Calculated properties

## monoclinic TlK<sub>2</sub>F<sub>3</sub> (C2/m, #12)
r²SCAN results
electron effective mass: 0.95 m_e

## hexagonal GaBa<sub>3</sub>N<sub>3</sub> (P6<sub>3</sub>/m, #176)
r²SCAN results
electron effective mass: 0.28 m_e

## monoclinic TaCrBa<sub>2</sub>Se<sub>6</sub> (C2/m, #12)
r2SCAN+rVV10 results
electron effective mass: 1.40 m_e

## orthorhombic In<sub>2</sub>Ca<sub>8</sub>SiN<sub>4</sub> (Ibam, #72)
r²SCAN results
electron effective mass: 0.95 m_e

## half-Heusler LuNiSb (F-43m)
r²SCAN results
electron effective mass: 0.62 m_e

## monoclinic Tl<sub>2</sub>RbIF<sub>2</sub> (P2<sub>1</sub>/m, #11)
r2SCAN+rVV10 results
electron effective mass: 0.81 m_e

## monoclinic C<sub>16</sub>H<sub>17</sub>N<sub>5</sub>O<sub>2</sub> (Cc, #9)
r2SCAN+rVV10 results
electron effective mass: 8.60 m_e

## orthorhombic Li<sub>2</sub>CsP (Pmmn, #59)
r2SCAN+rVV10 results
electron effective mass: 0.35 m_e

## C18H17N3 (P-1)
r2SCAN+rVV10 results
electron effective mass: 5.40 m_e

## C16H14N4NiO6S4 (P-1)
r2SCAN+rVV10 results
electron effective mass: 3.70 m_e

## tetragonal Bi<sub>2</sub>GdO<sub>4</sub>At (P4/mmm, #123)
r²SCAN results
electron effective mass: 0.18 m_e

## α-Pb3V2O8 (C2)
r²SCAN results
electron effective mass: 2.30 m_e